Simulation summary

| Formula | Symmetry | Functional | Result |
|---|---|---|---|
| hexagonal BaScZn₄ | P6/mmm, No. 191 | r2SCAN | 5d-projected local density of states at the Fermi level per eV per barium atom 0.66; 3d-projected local density of states at the Fermi level per eV per scandium atom 0.92; 3d-projected local density of states at the Fermi level per eV per zinc atom 0.005 |
| rhombohedral SrPt₂Ga | R3̄m, No. 166 | r2SCAN | 4d-projected local density of states at the Fermi level per eV per strontium atom 0.28; 5d-projected local density of states at the Fermi level per eV per platinum atom 0.22; 4s-projected local density of states at the Fermi level per eV per gallium atom 0.050; 4p-projected local density of states at the Fermi level per eV per gallium atom 0.48 |
| TiPdGe | P63mc | r2SCAN | 3d-projected local density of states at the Fermi level per eV per titanium atom 0.43; 4d-projected local density of states at the Fermi level per eV per palladium atom 0.12; 4s-projected local density of states at the Fermi level per eV per germanium atom 0.004; 4p-projected local density of states at the Fermi level per eV per germanium atom 0.097 |
| tetragonal ordered YAs₀.₈P₀.₂ | I4/m, No. 87 | r2SCAN | 4d-projected local density of states at the Fermi level per eV per yttrium atom 0.078; 4s-projected local density of states at the Fermi level per eV per arsenic atom 0.00; 4p-projected local density of states at the Fermi level per eV per arsenic atom 0.071; 3p-projected local density of states at the Fermi level per eV per phosphorus atom 0.060 |
| monoclinic La₆SnP₂Te₃ | C2/m, No. 12 | r2SCAN+rVV10 | 5d-projected local density of states at the Fermi level per eV per lanthanum atom 0.61; 4f-projected local density of states at the Fermi level per eV per lanthanum atom 0.084; 5s-projected local density of states at the Fermi level per eV per tin atom 0.002; 5p-projected local density of states at the Fermi level per eV per tin atom 0.22; 3p-projected local density of states at the Fermi level per eV per phosphorus atom 0.054; 5s-projected local density of states at the Fermi level per eV per tellurium atom 0.002 |
| monoclinic Ba₃In₂Al | P2₁/c, No. 14 | r2SCAN | 5d-projected local density of states at the Fermi level per eV per barium atom 0.53; 5s-projected local density of states at the Fermi level per eV per indium atom 0.021; 5p-projected local density of states at the Fermi level per eV per indium atom 0.51; 3p-projected local density of states at the Fermi level per eV per aluminum atom 0.63 |
| V3Ru4Ge | R-3m | r2SCAN | 3d-projected local density of states at the Fermi level per eV per vanadium atom 1.33; 4d-projected local density of states at the Fermi level per eV per ruthenium atom 0.44; 4s-projected local density of states at the Fermi level per eV per germanium atom 0.015; 4p-projected local density of states at the Fermi level per eV per germanium atom 0.030 |
| antiperovskite Nd₃InN | - | r2SCAN | 5d-projected local density of states at the Fermi level per eV per neodymium atom 0.56; 5s-projected local density of states at the Fermi level per eV per indium atom 0.00; 5p-projected local density of states at the Fermi level per eV per indium atom 0.013; 2p-projected local density of states at the Fermi level per eV per nitrogen atom 0.044 |
| tetragonal Mg₃Pd₂Cu | P4/mmm, No. 123 | r2SCAN | 4d-projected local density of states at the Fermi level per eV per palladium atom 0.20; 3d-projected local density of states at the Fermi level per eV per copper atom 0.066 |
| rhombohedral CaScAu₄Ga₂ | R3̄m, No. 166 | r2SCAN | 3d-projected local density of states at the Fermi level per eV per calcium atom 0.30; 3d-projected local density of states at the Fermi level per eV per scandium atom 0.78; 5d-projected local density of states at the Fermi level per eV per gold atom 0.081; 4s-projected local density of states at the Fermi level per eV per gallium atom 0.073; 4p-projected local density of states at the Fermi level per eV per gallium atom 0.45 |
| monoclinic Sr₂Pd₃Sb₂ | P2₁/c, No. 14 | r2SCAN+rVV10 | 4d-projected local density of states at the Fermi level per eV per strontium atom 0.090; 4d-projected local density of states at the Fermi level per eV per palladium atom 0.13; 5s-projected local density of states at the Fermi level per eV per antimony atom 0.011; 5p-projected local density of states at the Fermi level per eV per antimony atom 0.21 |
| Mn2PdPt | I4/mmm | r2SCAN | 3d-projected local density of states at the Fermi level per eV per manganese atom 0.048; 4d-projected local density of states at the Fermi level per eV per palladium atom 0.029; 5d-projected local density of states at the Fermi level per eV per platinum atom 0.032 |
| tetragonal ordered Hf₀.₅Ti₀.₅Ga | P4/mmm, No. 123 | r2SCAN | 5d-projected local density of states at the Fermi level per eV per hafnium atom 0.63; 3d-projected local density of states at the Fermi level per eV per titanium atom 1.04; 4s-projected local density of states at the Fermi level per eV per gallium atom 0.027; 4p-projected local density of states at the Fermi level per eV per gallium atom 0.17 |
| cubic Y₄NiAg | F4̄3m, No. 216 | r2SCAN | 4d-projected local density of states at the Fermi level per eV per yttrium atom 0.93; 3d-projected local density of states at the Fermi level per eV per nickel atom 0.16; 4d-projected local density of states at the Fermi level per eV per silver atom 0.046 |
| CaNi2In2 | C2/m | r2SCAN | 3d-projected local density of states at the Fermi level per eV per calcium atom 0.25; 3d-projected local density of states at the Fermi level per eV per nickel atom 0.69; 5s-projected local density of states at the Fermi level per eV per indium atom 0.081; 5p-projected local density of states at the Fermi level per eV per indium atom 0.43 |
| orthorhombic ZrNiGe | Pnma, No. 62 | r2SCAN | 4d-projected local density of states at the Fermi level per eV per zirconium atom 0.24; 3d-projected local density of states at the Fermi level per eV per nickel atom 0.20; 4s-projected local density of states at the Fermi level per eV per germanium atom 0.002; 4p-projected local density of states at the Fermi level per eV per germanium atom 0.054 |
| NaCu3MnS4 | P-43m | r2SCAN | 3d-projected local density of states at the Fermi level per eV per copper atom 0.23; 3d-projected local density of states at the Fermi level per eV per manganese atom 0.79; 3p-projected local density of states at the Fermi level per eV per sulfur atom 0.39 |
| orthorhombic Au₃Ge₂ | Cmcm, No. 63 | r2SCAN | 5d-projected local density of states at the Fermi level per eV per gold atom 0.12; 4s-projected local density of states at the Fermi level per eV per germanium atom 0.070; 4p-projected local density of states at the Fermi level per eV per germanium atom 0.50 |
| trigonal BaLaAu₂Sn₂ | P3̄m1, No. 164 | r2SCAN | 5d-projected local density of states at the Fermi level per eV per barium atom 0.37; 5d-projected local density of states at the Fermi level per eV per lanthanum atom 0.48; 4f-projected local density of states at the Fermi level per eV per lanthanum atom 0.080; 5d-projected local density of states at the Fermi level per eV per gold atom 0.11; 5s-projected local density of states at the Fermi level per eV per tin atom 0.009; 5p-projected local density of states at the Fermi level per eV per tin atom 0.67 |
| tetragonal ordered Sc₃In₀.₇₅Ga₀.₂₅ | P4/mmm, No. 123 | r2SCAN | 3d-projected local density of states at the Fermi level per eV per scandium atom 0.69; 5s-projected local density of states at the Fermi level per eV per indium atom 0.003; 5p-projected local density of states at the Fermi level per eV per indium atom 0.16; 4s-projected local density of states at the Fermi level per eV per gallium atom 0.003; 4p-projected local density of states at the Fermi level per eV per gallium atom 0.16 |
| monoclinic CrFeSb₄ | P2/m, No. 10 | r2SCAN | 3d-projected local density of states at the Fermi level per eV per chromium atom 0.90; 3d-projected local density of states at the Fermi level per eV per iron atom 1.08; 5s-projected local density of states at the Fermi level per eV per antimony atom 0.019; 5p-projected local density of states at the Fermi level per eV per antimony atom 0.26 |
| orthorhombic LaY₃In₂ | Pmc2₁, No. 26 | r2SCAN | 5d-projected local density of states at the Fermi level per eV per lanthanum atom 0.95; 4f-projected local density of states at the Fermi level per eV per lanthanum atom 0.12; 4d-projected local density of states at the Fermi level per eV per yttrium atom 0.90; 5s-projected local density of states at the Fermi level per eV per indium atom 0.014; 5p-projected local density of states at the Fermi level per eV per indium atom 0.24 |
| orthorhombic SrPtGa₃ | Cmcm, No. 63 | r2SCAN | 4d-projected local density of states at the Fermi level per eV per strontium atom 0.25; 5d-projected local density of states at the Fermi level per eV per platinum atom 0.19; 4s-projected local density of states at the Fermi level per eV per gallium atom 0.034; 4p-projected local density of states at the Fermi level per eV per gallium atom 0.22 |
| tetragonal SrZn₃Al | I4mm, No. 107 | r2SCAN | 4d-projected local density of states at the Fermi level per eV per strontium atom 0.73; 3d-projected local density of states at the Fermi level per eV per zinc atom 0.010; 3p-projected local density of states at the Fermi level per eV per aluminum atom 0.62 |
| BaSrCa2Pt | P4/mmm | r2SCAN | 5d-projected local density of states at the Fermi level per eV per barium atom 0.72; 4d-projected local density of states at the Fermi level per eV per strontium atom 0.85; 3d-projected local density of states at the Fermi level per eV per calcium atom 0.33; 5d-projected local density of states at the Fermi level per eV per platinum atom 0.067 |
| florenskyite (TiFeP) | - | r2SCAN | 3d-projected local density of states at the Fermi level per eV per titanium atom 0.78; 3d-projected local density of states at the Fermi level per eV per iron atom 0.78; 3p-projected local density of states at the Fermi level per eV per phosphorus atom 0.079 |
| rhombohedral Mg₄Pt₃Ag | R3̄m, No. 166 | r2SCAN | 5d-projected local density of states at the Fermi level per eV per platinum atom 0.21; 4d-projected local density of states at the Fermi level per eV per silver atom 0.046 |
| Rh5PdAl6 | Immm | r2SCAN | 4d-projected local density of states at the Fermi level per eV per rhodium atom 0.60; 4d-projected local density of states at the Fermi level per eV per palladium atom 0.46; 3p-projected local density of states at the Fermi level per eV per aluminum atom 0.26 |
| tetragonal ScRhPtGa | I4̄m2, No. 119 | r2SCAN | 3d-projected local density of states at the Fermi level per eV per scandium atom 0.30; 4d-projected local density of states at the Fermi level per eV per rhodium atom 0.19; 5d-projected local density of states at the Fermi level per eV per platinum atom 0.093; 4s-projected local density of states at the Fermi level per eV per gallium atom 0.024; 4p-projected local density of states at the Fermi level per eV per gallium atom 0.24 |
| orthorhombic ZrWB₂ | Amm2, No. 38 | r2SCAN | 4d-projected local density of states at the Fermi level per eV per zirconium atom 0.27; 5d-projected local density of states at the Fermi level per eV per tungsten atom 0.32; 2p-projected local density of states at the Fermi level per eV per boron atom 0.045 |
| trigonal Y₃AsP₂ | P3̄m1, No. 164 | r2SCAN | 4d-projected local density of states at the Fermi level per eV per yttrium atom 0.077; 4s-projected local density of states at the Fermi level per eV per arsenic atom 0.00; 4p-projected local density of states at the Fermi level per eV per arsenic atom 0.085; 3p-projected local density of states at the Fermi level per eV per phosphorus atom 0.065 |
| Tl2MnNpTe4 | P2/m | r2SCAN+rVV10 | 6s-projected local density of states at the Fermi level per eV per thallium atom 0.017; 6p-projected local density of states at the Fermi level per eV per thallium atom 0.015; 3d-projected local density of states at the Fermi level per eV per manganese atom 0.044; 6d-projected local density of states at the Fermi level per eV per neptunium atom 0.034; 5f-projected local density of states at the Fermi level per eV per neptunium atom 0.65; 5s-projected local density of states at the Fermi level per eV per tellurium atom 0.002 |